Ti6O2N (Pnnm) by r²SCAN → ratio of absorption cross-section to particle volume for a small sphere suspended in water at wavelengths of 400 to 700 nm 13 μm²/μm³, ratio of absorption cross-section to particle volume for a small sphere suspended in water at wavelengths of 700 to 1350 nm 4.7 μm²/μm³
KCdCoCl5 (C2/c) by r2SCAN+U+rVV10 shifted to the HSE06 gap → long-wavelength refractive index 1.73, ε_inf 2.98, real part of the complex refractive index at 589 nm 1.75, birefringence Δn at long wavelengths 0.029, optical birefringence at 589 nm 0.032, Abbe value 36
C12H14I2N2O8 (P-1) by HSE → calculated band gap Eg 4.62 eV
intermetallic MnNi4Pt (F-43m) by r²SCAN → electronic DOS at the Fermi energy 0.95 per eV per atom
GaSnBiTe (R3m) by r2SCAN+rVV10 → average Bader volume of Ga 21.1 Å^3, average Bader volume of Sn 31.6 Å^3, average Bader volume of Bi 39.8 Å^3, average Bader volume of Te 43.4 Å^3
intermetallic Y3Ru2Sn3 (C2/m) by r²SCAN → imaginary part of the interband dielectric function at 3 eV 15, imaginary part of the interband dielectric function at 5 eV 7.5
barium scandium oxide (BaSc2O4) (C2/c) by r²SCAN → C46 -1.0 GPa
PtSeCl (P4_2/mmc) by r²SCAN → electronic density of states N(EF) with SO coupling 0.20 per eV per atom